DFT results

Compound	Space group	System	Functional	Remark	Ionization potential [eV]	experiment
Sb2 Se1 Te2	R-3m	nanosheet, 2-layer-thick film	r2SCAN+rVV10	-	5.22	-
Al1 As2 Ga1	Cm	(010) surface plane, film thickness 8.0 Å	LDA	-	5.23	-
corundum-type In2O3	-	(0001) surface plane, film thickness 9.7 Å	LDA	-	7.17	In2O3 (Ia-3): ionisation energy = 8.15 eV
Ge1 Te1	-	(11-20) slab, ca. 13 Å thick	SCAN	-	4.90	-
Br4 Cu1 Ga1	P2/m	nanosheet, layer count 1	HSE06	-	6.25	-
GaAlTe2	-	sheet	revPBE	doubtful	5.07	-
Ge4 Se3 Te1	-	nanosheet	PBEsol	doubtful: the k-mesh, or the interpolation on it, may be too coarse	4.23	-
wurtzite ZnS	P63mc	(10-10) surface plane, film thickness 9.8 Å	LDA	-	5.94	ZnS (phase not stated): ionisation energy = 7.5 eV (photothreshold)
Al1 B1 N1 P1	P3m1	(11-20) surface plane, film thickness 6.3 Å	PBE	-	5.30	-
Al1 Cd1 In1 O4	R3m	(11-20) surface plane, film thickness 6.7 Å	PBE+D3	-	5.98	-
Cd3S2Se	Imm2	(010) surface, 18.8 Å film	TPSS	-	5.78	-
In1 Sb1	-	(110) slab, ca. 9 Å thick	HSE06@PBE	-	4.77	-